First-principles data

1. CaIr2SiGe in P4/nmm: LDA (remark: doubtful: it includes the strain energy of another functional's geometry) formation energy -0.82 eV/atom
2. Ga6Te3SeS2 in Cm: r²SCAN+D3(BJ) formation energy -0.56 eV/atom
3. CaF2 in Fm-3m: r2SCAN formation energy -4.25 eV/atom [experiment: formation enthalpy -4.196 eV/atom]
4. Cu2HfS2Se in C2/m: MACE-MPA-0 (machine-learned potential) formation energy -0.84 eV/atom
5. monoclinic Y2Au2SiGe in Cm: HSE06 formation energy -0.92 eV/atom
6. tetragonal GaAl4As4Sb in I-4m2: HSE06 formation energy -0.51 eV/atom
7. tetragonal Cd4ZnS5 in I-4: PBEsol formation energy -0.65 eV/atom
8. tetragonal Ca4PdAg in P4/mcc: PBEsol formation energy -0.36 eV/atom
9. trigonal Sc2Rh3Ga in P-3m1: r²SCAN+SOC (remark: doubtful: it includes the strain energy of another functional's geometry) formation energy -1.04 eV/atom
10. orthorhombic Pt4NiGa in Cmmm: PBEsol formation energy -0.33 eV/atom
11. monoclinic ZnCd5Se3Te3 in Pm: r2SCAN (remark: doubtful: it includes the strain energy of another functional's geometry) formation energy -0.63 eV/atom
12. orthorhombic BaSrAu4 in Immm: r²SCAN+SOC (remark: doubtful: it includes the strain energy of another functional's geometry) formation energy -0.78 eV/atom
13. tetragonal Pt2CuGa in I4/mmm: HSE06 (remark: doubtful: it includes the strain energy of another functional's geometry) formation energy -0.65 eV/atom
14. trigonal RuCoCu2Al6 in P3m1: MACE-MPA-0 (machine-learned potential) formation energy -0.42 eV/atom
15. orthorhombic Ba4HfZrO8 in Cmmm: SCAN (remark: doubtful: it includes the strain energy of another functional's geometry) formation energy -3.50 eV/atom
16. tetragonal ZrPt5Zn4 in P4/mmm: r2SCAN formation energy -0.70 eV/atom
17. monoclinic BaSbP2 in C2/m: r2SCAN formation energy -0.72 eV/atom
18. orthorhombic Ta3Ti3WCo5 in Imm2: r2SCAN (remark: doubtful: it includes the strain energy of another functional's geometry) formation energy -0.23 eV/atom
19. monoclinic IrPd3Ge2Si2 in Pm: PBEsol formation energy -0.57 eV/atom
20. tetragonal Fe4Co3Pd in I4_1/amd: PBEsol formation energy 0.05 eV/atom
21. tetragonal Nb5IrRh4 in P4/mmm: r²SCAN+D3(BJ)-ATM (remark: doubtful: it includes the strain energy of another functional's geometry) formation energy -0.48 eV/atom
22. monoclinic Cs3RbAg2Bi2 in Pm: WC (remark: doubtful: it includes the strain energy of another functional's geometry) formation energy -0.31 eV/atom
23. monoclinic ScInZnSe3 in P2_1/m: HSE06 (remark: doubtful: it includes the strain energy of another functional's geometry) formation energy -1.13 eV/atom
24. rhombohedral CoAgCu2 in R3m: r2SCAN formation energy 0.22 eV/atom